First-principles data

| formula | space group | case | method | remark | result |
|---|---|---|---|---|---|
| InGaZnO4 | No. 10 | N_O-H_i associate, Ga and Zn ordered in rows, charge 0, Cs symmetry | RPBE at r2SCAN's lattice | - | H···A distance (A = nearest acceptor faced by the defect H, here O) 2.033 Å; d(N–H) at the defect 1.020 Å |
| bis(N,N'-diisopropylacetamidinato)manganese adsorbed on bare Cu(111) | - | coverage 0.67 per nm², intact | r2SCAN+rVV10 | this method missed its lab check; partly dissociated, with a bond stretched by over 18% | energy of adsorption, negative when adsorption is favorable -2.01 eV |
| Au | No. 225 | suspended (111)-oriented film, 1.91 nm in thickness,, 8 atomic layers | DFT-r2SCAN | not checked against measurements | excess energy with respect to bulk at 0 K 0.100 eV per atom; excess energy per unit nominal surface area at 0 K 0.87 J/m2 |
| MoSi2 | No. 139 | substitutional N (N_Si) in the off-centre configuration | RPBE | not checked against measurements | formation energy above that of the most favorable N site, at the Mo-rich extreme where the formation energy of a native defect falls to zero 0.00 eV; formation energy above that of the most favorable N site, at the Si-rich extreme where the formation energy of a native defect falls to zero 3.68 eV; formation energy above that of the most favorable N site, for chemical potentials at the middle of their allowed range 0.10 eV |
| BN | No. 216 | Si_N defect, charge +2, 3 unpaired electrons | HSE06 (partly with r2SCAN force constants) + T-matrix | not checked against measurements; the defect's scattering is probably a little low; a weak resonance can come from the cell's size; leaves out scattering by the defect's spin or reorientation; from a small supercell, whose images affect the defect strongly | resonance frequency for phonon scattering 9.6 THz |
| β-Si3N4(0001) with mixed OH/NH termination (6.0 and 6.0 groups per nm², respectively) | - | reaction O-[C4H12NSi]* + Hf(NMe2)4 → O-Hf(NMe2)3* + [C4H12NSi]NMe2 (Hf(NMe2)4 = tetrakis(dimethylamido)hafnium) at a full inhibitor layer of bis(dimethylamino)dimethylsilane (bound by SiMe2(NMe2)2 + H* → SiC4H12N* + C2H7N; 2.0 per nm²), less one molecule per cell,, 1.50 nm² cell, gas at 10 Pa | transition-state theory on r2SCAN+rVV10 | not checked against measurements; a structure isn't fully relaxed; an upper limit; from a constrained structure, not a true saddle; the slab has a lower form; the true top may be higher; with estimated vibrations | log10 of the attempt frequency for reaction from the adsorbed state in s⁻¹ at 250 °C 11.1; log10 of the first-order rate constant for reaction of the adsorbed species, in s⁻¹, at 250 °C -6.9 |
| a-HfF4 | - | reaction Hf(C2H5)2* + 2 F* → Hf vacancy + HfF2(C2H5)2(g) at a top Hf atom (originally bonded to 6 F), 1.39 nm² cell | ωB97M-V//r2SCAN+rVV10 | not checked against measurements; one site of one small amorphous model | energy cost of releasing the etch product from the surface into the gas phase 3.18 eV |
| amorphous 1:3:2 indium-gallium-zinc oxide | - | O atom (bonded to 2 Ga and 1 Zn; 3.10 Å from the defect) at an O vacancy (charge +2; the missing O was bonded to 1 In, 1 Ga and 2 Zn; nearest metals In at 2.4 Å, Zn at 2.5 Å, Zn at 2.8 Å, Ga at 3.0 Å and Ga at 3.3 Å) | HSE06 on r2SCAN geometries | such values missed their lab check; a learned potential made the glass | ¹⁷O QCC (C_Q) 5.14 MHz |
| Ge-doped GaN (P63mc, 6.25% of Ga sites substituted, 2.7×10²¹ cm⁻³) | - | periodic array of neutral dopants, at the undoped r2SCAN lattice, no spin-orbit coupling | LAK on r2SCAN geometries | the same calculation in HSE06 missed its lab check; the Fermi level is uncertain | Fermi level position above the VBM 4.344 eV; absorption-edge blueshift 1.961 eV |
| freestanding Hf0.5Zr0.5O2 membrane with (001) faces and 12 cation layers, derived from the polar oIII polymorph (Pca2_1) | - | polar axis c, Hf and Zr in alternate planes, with 1 × (OH⁻ added on the positive face and H⁺ added on the negative face) per 26 Å² cell | one-shot HSE06 on r2SCAN+rVV10 orbitals and geometries | not checked against measurements | γ_surf (mean of both faces, relative to the crystal and free H2O at 0 K) 1.23 J/m2; E − E_ref (ref.: bulk monoclinic P21/c with isolated H2O at 0 K) 235.5 meV per cation; parent bulk phase energy with the monoclinic (P21/c) bulk set to zero 66.7 meV per cation |
| amorphous In-Ga-Zn oxide (In:Ga:Zn = 1:3:6) | - | Zn atom (bonded to 4 O at 1.91 to 2.15 Å), defect-free, quenched sample 2 | r2SCAN with semicore states | such values missed their lab check; a learned potential made the glass | electric quadrupole interaction constant C_Q(⁶⁷Zn) 50.5 MHz |
| wurtzite AlN with In on 8.33% of the cation sites, with the dopants filling adjacent basal planes in turn | - | stress-free, Al44In4N48 cell, uniform polarization reversal through the layered hexagonal structure | HSE06 on r2SCAN+rVV10 geometries | - | computed energy gap (at the transition state) 4.06 eV |
| clean Si(100)-p(2×2) surface with asymmetric dimers | - | Cl atom (in Cl3Si; bonded to Si; one of 3 alike) of reacted SiCl4 (split into Cl3Si (on Si) and Cl (on Si)), coverage 0.85 per nm² | r2SCAN ΔSCF on r2SCAN+rVV10 geometries | its lab check passed, but had no case like this; other products may be lower | Cl 2p3/2 XPS peak position on a binding-energy scale zeroed at the adsorbate-free surface's vacuum level and calibrated with one measured line 204.84 eV |
| Sc3RuC4 | No. 12 | r2SCAN structure, axes b < c < a | r2SCAN + SOC | - | resistivity times electron mean free path (same λ for all states, from the directional mean of the conductivity) 29.2 ×10⁻¹⁶ Ω m² |
| α-Ga2O3 | - | P_Ga defect, neutral, 1e20 defects/cm³ | r2SCAN + T-matrix and Boltzmann transport | this method missed its lab check | ⟨τph-def⁻¹⟩ at 1.5 THz 1.4 ns⁻¹; ⟨τph-def⁻¹⟩ at 2 THz 4.8 ns⁻¹; ⟨τph-def⁻¹⟩ at 3 THz 50 ns⁻¹; ⟨τph-def⁻¹⟩ at 4 THz 100 ns⁻¹; ⟨τph-def⁻¹⟩ at 6 THz 100 ns⁻¹; ⟨τph-def⁻¹⟩ at 8 THz 130 ns⁻¹ |
| reaction cyclo[CCCHCHCH]* → CHCHCHCC* on Mo/N-terminated β-Mo2N(001) | - | - | RPBE//rev-vdW-DF2 | - | transition-state energy relative to the adsorbed reactant 1.26 eV |
| the reactant complex of the gas-phase reaction Si(CH3)2(N(CH3)2)2 + cyclo[NHSiH2NHSiH2] → Si(CH3)2(N(CH3)2)(NHSiH2NHSiH2N(CH3)2) | - | singlet; second reactant: a molecular model of a silazane ring of two Si; surface modeled: silicon nitride | r2SCAN-D4//ωB97X-D3(BJ) | not checked against measurements; a structure keeps a stray imaginary mode | relative enthalpy ΔH at 298 K (isolated reactants taken as zero) -23.1 kJ/mol |
| ordinary bond between two C atoms close to where SiO2 meets the polar faces of 4H-SiC (interface model 4) | - | 1.1 Å into the 4H-SiC from interface 1, the Si face, (0001), of 4H-SiC against SiO2, total charge 0, reaction: C-C + H2 → C-H + H-C | HISS + transition-state theory with a kT/h prefactor | one path at one site in one model; not checked against measurements | common logarithm of the forward rate coefficient in s⁻¹, with zero-point correction, at 125 °C -32.0; common logarithm of the forward rate coefficient in s⁻¹, with zero-point correction, at 400 °C -13.4; log10 of the reverse-reaction rate per second with zero-point vibrational energy correction, 125 °C -35.2; log10 of the reverse-reaction rate per second with zero-point vibrational energy correction, 400 °C -15.3 |
| TiO2 in the rutile structure with Zr occupying 1 of the Ti sites in 8 formula units | - | (101) film clamped to the lattice of MoO2, space group P1 | DFT (LDA) | not checked against measurements; for one orientation of the dopants | computed energy gap 2.07 eV |
| gaseous TaCl3(OMe) | - | name: trichloro(methoxo)tantalum | r2SCAN-D4//ωB97X-D3(BJ) | not checked against measurements | vertical ionization energy 7.12 eV; AIE 6.31 eV; vertical electron affinity EA_v 0.69 eV; adiabatic electron affinity (EA_a) 1.43 eV; first VDE of the corresponding monoanion 2.17 eV |
| the aqueous cleavage of the Si-Sn bond of Si(OH)3-SnH3 (a cluster model of SiGeSn) by F⁻ | - | 3 further explicit waters, etchant at 1 mol/L, associative path | PBE0-D3(BJ)/SMD//B3LYP-D4 | this method missed its lab check; in ωB97M-V/SMD it lies below a neighboring minimum, so is no barrier from that side | ΔG‡(TS2) with respect to the separated reactants for Si–Sn bond scission at 25 °C 18.1 kJ/mol |
| fluorinated In2O3(111) in the bixbyite structure, with 3.4 bridging F nm⁻², after replacing 3.4 O nm⁻² by 2 F each | - | 1.78 nm² cell | r2SCAN+rVV10 | a rebuilt layer, which a real surface needn't reach; from a provisional projection | pre-modification mean ICOHP of intact back-bonds to F and O at surface In sites that receive 2 added F -3.42 eV; mean ICOHP of the unbroken In–F and In–O backbonds after surface modification (surface In bound to 2 of the added F atoms) -3.49 eV |
| the aqueous cleavage of the Si-O bond of Si(OH)F2-OSiH3 (a cluster model of SiO2) by OH⁻ | - | 3 further explicit waters, etchant at 1 mol/L, associative path | ωB97M-V/SMD//B3LYP-D4 | this method missed its lab check | gas-phase electronic term ΔE‡_gas of the Gibbs energy of activation at 25 °C 46.6 kJ/mol; implicit solvation contribution to the free energy barrier at 25 °C 18.0 kJ/mol; zero-point energy contribution to the Gibbs free energy of activation at 25 °C -5.6 kJ/mol; thermal enthalpy component of the free energy barrier at 25 °C -3.1 kJ/mol; entropic component of the activation free energy (−TΔS, 25 °C) 6.2 kJ/mol |
| gas-phase ion-pair formation e⁻ + GeMe2I → GeMeI⁺ + CH3⁻ + e⁻ | - | - | r2SCAN-D4//ωB97X-D3(BJ) | not checked against measurements | thermodynamic threshold (T = 0 K) 10.13 eV |